DFT results

[HSE06] MgHg7Te8 (I-42m): theoretical minimum direct energy gap = 0.285 eV
[LDA] lithium trisilicate (Li₂Si₃O₇) (Pbcm), -0.8% axial strain in the [100] direction: theoretical minimum direct energy gap = 5.450 eV
[HSE06] Rb₆H₄ClF (C2/m): theoretical minimum direct energy gap = 4.256 eV
[r2SCAN] Na₄BaAs₂ (R-3m), biaxially strained by +2% in the (10-10) plane: theoretical minimum direct energy gap = 1.006 eV
[GW (G₀W₀@r2SCAN)] ZnPbHg6S8 (Pm), on the lattice of ZnPbHg6Se8: theoretical minimum direct energy gap = 1.116 eV
[HSE06] kesterite copper zinc tin sulphide, under an applied pressure of 4 GPa: theoretical minimum direct energy gap = 1.608 eV, direction-averaged hole mass mh (harmonic mean) = 0.428 mₑ
[HSEsol] Sr₂HfSe₄ (I4/mmm), in the unit cell of Ba₂HfSe₄: theoretical minimum direct energy gap = 1.345 eV
[LDA] C₄Br₄S₃ (P-1), biaxially strained by -1.5% in the (010) plane: theoretical minimum direct energy gap = 1.327 eV
[r2SCAN+rVV10+SOC] Si₆H₁₈F₂N₂Pd (C2/m): theoretical minimum direct energy gap = 2.460 eV
[r2SCAN50] GeS2 (P42/nmc), at 1 GPa: theoretical minimum direct energy gap = 5.228 eV
[N12-SX] LuAgMo2O8 (P-3m1), at 20 GPa: theoretical minimum direct energy gap = 3.919 eV; vs lab value: LuAgMo2O8 (scheelite-type, I41/a) at ambient pressure: band gap 3.08 eV
[HSE06] La₃CuSnSe₇ (P6₃), biaxially strained by +2% in the (0001) plane: theoretical minimum direct energy gap = 2.467 eV
[HSE06+D3(BJ)] CaS₂C₂O₆H₆ (R-3), in the unit cell of CaS₂C₂O₆F₆: theoretical minimum direct energy gap = 6.347 eV
[HISS] chalcopyrite zinc tin antimonide: theoretical minimum direct energy gap = 0.906 eV; vs lab value: band gap 0.4 eV (chalcopyrite)
[HSEsol] Ag₃BrI₂ (Imm2): theoretical minimum direct energy gap = 2.213 eV, direction-averaged hole mass mh (harmonic mean) = 0.501 mₑ
[HSE06+D3(BJ)] C₅H₅BO₄ (P2₁/c), biaxially strained by +2.4% in the (001) plane: theoretical minimum direct energy gap = 3.761 eV, direction-averaged hole mass mh (harmonic mean) = 2.828 mₑ